Sn₃Ag₄Ba₂P (space group P4̄m2, #115) | DFT (PBEsol) | ΔHf: -0.39 eV/atom
CoFeTiSi (space group F4̄3m, #216) | r2SCAN meta-GGA | DOS near EF (about ±0.4 eV): 0.410 states/eV per atom | degree of spin polarisation around EF: 91.59 % | maximum atom-resolved spin moment: 0.715 Bohr magnetons
TiNbS₂Se₂ (space group R3m, #160), at 3 GPa | DFT-LDA | DOS near EF (about ±0.2 eV): 0.675 states/eV per atom
Co₃Fe (space group Pmmn, #59) | DFT (PBEsol) (remark: doubtful: the run may have ended in a false, metastable or unconverged electronic or spin state) | mean atomic volume: 10.3 Å³ per atom
Bi₂GaIn (space group P3m1, #156) | MACE-MPA-0 (machine-learned potential) (remark: without LO-TO splitting) | ω_max(Γ): 155 1/cm
HfMn₂TeO₈ (space group Cmmm, #65), spins ferromagnetic | ωB97X | maximum atom-resolved spin moment: 3.178 Bohr magnetons
SrIr3In2 (space group P6/mmm) | SevenNet-0 (machine-learned potential) | lowest Γ-point phonon frequency excluding acoustic modes (imaginary reported as negative): -126.2 1/cm
Cu₂SrO₃ (space group Pmmn, #59), -3% uniaxial strain along [001] | MS1 | DOS near EF (about ±0.4 eV): 0.295 states/eV per atom
In₂Cu₃Sb (space group Amm2, #38) | DFT (PBEsol) | DOS near EF (about ±0.2 eV): 0.342 states/eV per atom
Ni₃CoTaZr (space group Cc, #9) | r2SCAN meta-GGA | DOS near EF (about ±0.4 eV): 1.012 states/eV per atom | configurational energy (R3m ordering taken as zero): 1.451 meV per atom
Cu₅Ge (space group C2/m, #12) | MS0 (remark: doubtful: it includes the strain energy of another functional's geometry) | ΔHf: -0.03 eV/atom
Ca₂GeSe₄ (space group Cmmm, #65) | DFT (PBEsol) | incompressibility: 39 GPa
Be₃PbS₃Se (space group Pmm2, #25) | B3PW91 | computed E_gap: 1.50 eV
Ni₂KS₂ (space group I4/mmm, #139) | vdW-DF-cx | ΔHf: -0.71 eV/atom
MnSn (space group C2/m) | DFT (PBEsol) | ΔHf: 0.04 eV/atom
B2 AlRh, +2% biaxial strain in the (110) plane | r2SCAN meta-GGA | DOS near EF (about ±0.2 eV): 0.303 states/eV per atom | mean Fermi speed: 5.340 10⁵ m/s | ΔE vs. the undeformed cell: 12.06 meV per atom | half-trace of the in-plane stress tensor (compression negative): 7.028 GPa